First-principles data

Calculations on Mg3Cu4Ga [I4/mmm] with PBEsol yield an incompressibility of 87 GPa.
Calculations on Cu5CoPd3Pt [Pmm2] with EAM (force field) yield an incompressibility of 143 GPa.
With PET-OMat-S (machine-learned potential), we obtain for Zr2TaSb [P4/mmm] an incompressibility of 122 GPa.
With PET-OMat-S (machine-learned potential), we obtain for SrMgIn2Ga2 [P-3m1] an incompressibility of 35 GPa.